DFT results

At the HSE06 level, CsRb7Te4 (Pm) (remark: doubtful: it includes the strain energy of another functional's geometry) shows an alloy formation enthalpy from the Pnma parent compounds Cs2Te and Rb2Te of 9.222 meV/atom.
At the HSE06 level, orthorhombic SnPbGe2 (Pmc21) (+0.8% biaxial strain in the (001) plane) shows a V/N of 30.6 Å^3/atom.
At the HSE06 level, hexagonal NbS (P-6m2) (+2% biaxial strain in the (10-10) plane) shows a near-Fermi-level density of states (DOS, window half-width ≈ 0.2 eV) of 0.525 states/eV per atom, an average Fermi velocity of 6.810 10⁵ m/s, a strain energy of 12.78 meV/atom and an average in-plane stress (tensile positive) of 6.773 GPa.
At the r²SCAN level, tetragonal WRuNi2 (I-4m2) shows a phonon-limited basal-plane resistivity at 300 K of 21.94 micro-ohm cm, a phonon-induced electrical resistivity in the c direction at 300 K of 15.66 micro-ohm cm, an electron-phonon coupling strength λ of 0.325 and an electronic mean free path at T = 300 K of 6.023 nm.
At the HSE06 level, tetragonal Al2Co (P4/mmm) shows a bulk modulus of 138 GPa.
At the LDA level, monoclinic Ag4C2S3O3 (Pm) shows a theoretical VBM–CBM gap of 1.35 eV.
At the PET-MAD-S 1.6 (machine-learned potential) level, trigonal Ga2Al2N3As (P3m1) (at 20 GPa) shows a V/N of 11.8 Å^3/atom.
According to GGA-PBEsol, tetragonal ZrPt2Cu (I4/mmm) has a Debye characteristic temperature from elastic data of 316.6 K.